r2SCAN gives the (1-10) surface of La8Sc7GaO24 (P-1) a surface energy of 1.3 J m-2.

r2SCAN gives a (101)-oriented surface of MgPtIn (Pnma) a surface energy of 1.0 J m-2.

r2SCAN gives a (010)-oriented surface of RbYZnTe3 (Cmcm) a surface energy of 0.2 J m-2.

r2SCAN gives the (100) surface of perovskite LuGaO3 (Pnma) a surface energy of 1.6 J m-2.

r2SCAN+rVV10 predicts that a (101)-oriented surface of Ba2Ag5Sn3 (Ibam) has a surface energy of 0.8 J m-2.

r2SCAN gives a (02-21)-oriented surface of Sr9Ca17BeO27 (R3m) (remark: may be polar) a surface energy of 1.3 J m-2.

r2SCAN predicts that the (101) surface of Zr4CuP (P4/mcc) has a surface energy of 1.8 J m-2.

r2SCAN gives a (100)-oriented surface of TaNi2Ru (P4/mmm) a surface energy of 3.0 J m-2.

r2SCAN gives a (010)-oriented surface of NaBaGe (Cmcm) a surface energy of 0.2 J m-2.

r2SCAN gives a (010)-oriented surface of Hf2ZnB2 (Cmmm) a surface energy of 2.0 J m-2.

r2SCAN gives the (10-10) surface of Ca4Mg3H14 (P-62m) a surface energy of 0.7 J m-2.

r2SCAN+rVV10 predicts that a (11-1)-oriented surface of Ba3Te4O11 (P-1) has a surface energy of 0.5 J m-2.

r2SCAN gives a (010)-oriented surface of HfTi3N4 (Cmmm) a surface energy of 1.5 J m-2.

r2SCAN gives a (331)-oriented surface of ScCoNiSn (F-43m) a surface energy of 1.7 J m-2.

r2SCAN predicts that the (111) surface of CoRh2O4 (Fd-3m) (remark: may be polar) has a surface energy of 1.6 J m-2.

r2SCAN predicts that a (20-1)-oriented surface of Ta11RuSi24 (C2) has a surface energy of 2.1 J m-2.

r2SCAN predicts that a (11-21)-oriented surface of ScPtIn (P-62m) (alternative termination) has a surface energy of 1.3 J m-2.

r2SCAN+U gives a (001)-oriented surface of PbNi7Ta16O48 (P-1) a surface energy of 1.1 J m-2.

r2SCAN+rVV10 gives the (211) surface of CuAlSnS4 (P4122) (remark: may be polar) a surface energy of 0.8 J m-2.

r2SCAN predicts that a (210)-oriented surface of NbSi (Pnma) has a surface energy of 1.3 J m-2.

r2SCAN+rVV10 gives a (0001)-oriented surface of CdAl4P4Se (R3m) (remark: may be polar) a surface energy of 1.1 J m-2.

r2SCAN predicts that a (10-11)-oriented surface of Mg14ZnAl (P-6m2) has a surface energy of 0.7 J m-2.

r2SCAN predicts that the (10-12) surface of 4H-Ag (P63/mmc) has a surface energy of 1.0 J m-2. In experiments on Ag (Fm-3m), the mean surface energy is 1.14 J/m².

r2SCAN gives the (21-30) surface of SrPd2Pt3 (P6/mmm) a surface energy of 1.6 J m-2.